sodium chromate (001) surface (Cmcm), terminated by a half layer of Na, with O beneath, from the bulk band edges by HSE -> ionization potential (IP) 7.2 eV
ferroelectric orthorhombic hafnium oxide, missing hafnium atom by r2SCAN with HSE06 band edges -> number of unpaired electrons per defect of charge +3 1, number of unpaired electrons per defect of charge +1 1, number of unpaired electrons per defect of charge 0 0.00, number of unpaired electrons per defect of charge -1 1, number of unpaired electrons per defect of charge -3 1, number of unpaired electrons per defect of charge -4 0.00
ordered HgSe0.25S0.75 (Pmn2_1), missing sulfur atom, 4b position, fractional coordinates 0.25, 0.33, 0.11 by HSE (remark: further charges may be stable) -> trap level E_t − E_v (+/2+) 0.31 eV, trap depth E_c − E_t (+/2+) 0.00 eV, trap level E_t − E_v (0/+) 0.31 eV, trap depth E_c − E_t (0/+) 0.00 eV
Ba3In2O5F2 (I4/mmm) by r²SCAN -> formation energy from the elements -2.8 eV/atom
silicon, complex of a silicon interstitial and bismuth at a substitutional site by r²SCAN -> complex binding energy for (Bi_Si–Si_i)³⁺ from Bi_Si⁺ + Si_i²⁺ (isolated defects minus complex) -0.64 eV, complex binding energy for (Bi_Si–Si_i)⁺ from Bi_Si⁺ + Si_i⁰ (isolated defects minus complex) -0.02 eV, complex binding energy for (Bi_Si–Si_i)⁰ from Bi_Si⁺ + Si_i⁻ (isolated defects minus complex) 0.33 eV
Ag3CuIn4Te8 (silver copper indium telluride) (P-4), (001) slab, terminated by a half layer of AgIn, with 2 Te, AgIn, 2 Te and CuIn beneath, from the bulk band edges by r2SCAN+rVV10 -> electron affinity (EA) 4.4 eV
wurtzite-stannite copper zinc silicon selenide, interstitial hydrogen, under the most favorable growth conditions for the defect by r2SCAN with HSE06 band edges -> defect formation energy of the +1 charge state for E_F at the valence band edge 1.25 eV, defect formation energy of the -1 charge state for E_F at the valence band edge 2.60 eV
cubic tantalum carbide, Sb as a dilute alloying solute by r²SCAN (remark: it replaces Ta; with a chemical potential of -1.38 eV for the replaced atom) -> solution energy E_sol (elemental solute reference) 4.73 eV
K2Ag4S3 (potassium silver sulfide) (C2/m), substitutional cadmium impurity at the silver site, Wyck. 4i, x/a = 0.09, y/b = 0, z/c = 0.01 by r2SCAN with HSE06 band edges -> trap level E_t − E_v (0/+) 0.86 eV, trap depth E_c − E_t (0/+) 0.02 eV
ScRuGe (scandium ruthenium germanide) (P-62m) by r²SCAN -> formation energy from the elements -0.8 eV/atom
Lu2Ge2O7 (P41212), (101) surface, ending in O over O by r²SCAN -> surface energy per unit area 1.4 J m-2
Ag1 Ba1 F1 Te1 (100) surface (P4/nmm), Ag1 Ba1 F1 Te1-terminated, with Ag1 Ba1 F1 Te1 beneath, from the bulk band edges by r2SCAN+rVV10 -> electron affinity (EA) 1.8 eV